{"compound": "InP (indium(III) phosphide)", "space_group": "F-43m", "system": "uniaxial tension along [111] superimposed on a constant hydrostatic tensile stress of 2 GPa, other stress components relaxed, stress and strain relative to the hydrostatic state", "method": "r2SCAN", "remark": "on a k-mesh that may miss the band edges", "theoretical E_gap (tensile strain = 12.5%) [eV]": 0.00, "theoretical E_gap (tensile strain = 15%) [eV]": 0.00, "theoretical E_gap (tensile strain = 16.2%) [eV]": 0.11, "theoretical E_gap (tensile strain = 17.5%) [eV]": 0.20}
{"compound": "Zn-substituted InAs (F-43m, 3.7% Zn occupancy on the In site, 6.6×10²⁰ cm⁻³)", "system": "periodic neutral dopants, pristine r2SCAN+rVV10 cell", "method": "r2SCAN", "remark": "not checked against measurements", "spin-orbit correction to the Fermi level's depth below the valence band maximum of the undoped host with rigid bands at the same hole density [eV]": 0.097}
{"compound": "Hf0.5Zr0.5O2:Er (Pca2₁, 6.25% cation-site substitution, 1.56% of O sites vacant for charge balance)", "system": "(001) layer biaxially strained by -2%, one Hf15Zr15Er2O63 quasirandom cell, no configurational averaging", "method": "r²SCAN+rVV10", "remark": "not checked against measurements", "mean static dielectric constant at fixed strain": 21.5, "static dielectric constant perpendicular to the film plane at constant strain": 24.0, "average high-frequency dielectric constant ε∞": 4.84, "εaa(0) at fixed strain, a being the long axis": 18.5, "clamped static relative permittivity along b": 21.9, "polar-axis (c) static dielectric constant, strain-clamped": 24.0}
{"compound": "amorphous SiBCN network in which 8% of the atoms are hydrogen (simulation cell Si28B24N54C8H10)", "system": "reaction B-N + H2O → B-OH + H-N of one molecule with one B-N bond, at one 1.44 Å bond picked for a low product, with the attacked B bonded to 2 N and 1 C, and the leaving N to 1 H and 2 B at angles of 104° and 114° to the bond", "method": "PBE0-D3(BJ) on r²SCAN+rVV10 geometries", "remark": "the glass is a bond-switching model; this glass's gap and easiest reactions may be those of defects", "theoretical Γ-point band gap of the cell before the molecule is introduced [eV]": 4.09, "theoretical zone-centre energy gap of the cell before the neighbouring molecule reacts [eV]": 4.10, "theoretical transition-state band gap at Γ [eV]": 4.17, "theoretical Γ-point electronic gap of the cell in the reaction's final state [eV]": 4.48}
{"compound": "Langmuir–Hinshelwood step AlH3Cl* + IrCl2* → AlH2Cl* + IrHCl2* on Ir(111)", "method": "RPBE//rev-vdW-DF2", "remark": "a bond is so stretched that an adsorbate may be little more than its pieces; the barrier may be far too high, as the path may not begin at the reactant's lowest pose; only an estimate, as no saddle converged", "barrier height from the separately adsorbed reactants [eV]": 0.55}
{"compound": "a-InGaZnO4 (cooling rate 270 K/ps)", "system": "O atom (bonded to 3 In and 1 Zn; 2.60 Å from the defect) at an O vacancy holding one H (charge +1; as H on metal; the missing O was bonded to 1 In and 2 Zn; nearest metals Zn at 1.8 Å, In at 2.2 Å, Zn at 2.3 Å, In at 2.8 Å and Ga at 3.1 Å)", "method": "HSE06 on r²SCAN geometries", "remark": "such values missed their lab check; a learned potential made the glass; includes a lasting rearrangement of the glass", "¹⁷O quadrupole coupling C_Q (eQV_zz/h) [MHz]": 1.93}
{"compound": "gaseous Sn(O2CH)", "system": "name: (formato)tin", "method": "binary-encounter-Bethe (BEB) theory on Hartree-Fock orbitals with an ωB97M-V threshold", "remark": "not checked against measurements", "Maxwell-averaged electron ionisation rate coefficient ⟨σv⟩ at Te = 2 eV [m³/s]": 9.2e-16, "Maxwell-averaged electron ionisation rate coefficient ⟨σv⟩ at Te = 3 eV [m³/s]": 4.3e-15, "Maxwell-averaged electron ionisation rate coefficient ⟨σv⟩ at Te = 5 eV [m³/s]": 1.8e-14, "Maxwell-averaged electron ionisation rate coefficient ⟨σv⟩ at Te = 10 eV [m³/s]": 7e-14}
{"compound": "gaseous Si(NEt2)(OMe)2", "system": "name: (diethylamido)dimethoxosilicon", "method": "ωB97M-V//ωB97X-D3(BJ)", "remark": "not checked against measurements", "IP_vert [eV]": 6.95, "adiabatic IE [eV]": 5.39, "vertical electron affinity (VEA) [eV]": 0.45, "adiabatic electron affinity Eea [eV]": 1.43, "vertical electron detachment energy of the anion [eV]": 2.20}